Cs₄F₅Tl (space group I4, No. 79) / PBEsol / lowest optical phonon at the zone centre (negative if imaginary) 29.97 cm⁻¹ / mean electronic relative permittivity 2.688 / long-wavelength refractive index (mean over directions) 1.639 / birefringence (extraordinary less ordinary index) 0.000
GaInSe₂ (space group P3m1, No. 156), under an applied pressure of 1 GPa / rVV10 / lowest optical phonon at the zone centre (negative if imaginary) 22.85 cm⁻¹
InN₂Sc (space group I4₁/amd, No. 141) / r²SCAN / lowest optical phonon at the zone centre (negative if imaginary) 146.1 cm⁻¹ / mean lattice thermal conductivity at 300 K 14.25 W/(m K) / lattice thermal conductivity across the c axis at 300 K 14.54 W/(m K) / lattice thermal conductivity along the c axis at 300 K 13.67 W/(m K) / mean lattice thermal conductivity at 300 K with a single isotope of each element 14.26 W/(m K)
VRh2Ag (space group Ama2) / PET-OMat-S (machine-learned potential) / lowest optical phonon at the zone centre (negative if imaginary) 26.60 cm⁻¹